Computed values

## SrYGa in P4/nmm, neutral Y-on-Sr antisite, 24-atom cell, from the pure elements
DFT (PBEsol) results
energy of formation: 0.33 eV

## Sr4Zn3Ga in Pmm2, No. 25, neutral missing Zn atom (site 1 of 3), 32 atoms per supercell, pure elements as reference
MACE-MPA-0 (machine-learned potential) results
remark: doubtful: it relaxed to a cell whose proportions differ from the given one's by over 8%
energy of formation: 0.70 eV

## β-CaB2H8 in P4_2/m, No. 84, neutral missing H atom (site 3 of 3), 44 atoms per supercell, pure elements as reference
WC results
remark: doubtful: it includes the strain energy of another functional's geometry
energy of formation: 2.02 eV

## CaCu2Ga3 in P6/mmm, neutral Ca vacancy, 36-atom cell, from the pure elements
PET-OMat-S (machine-learned potential) results
energy of formation: 2.69 eV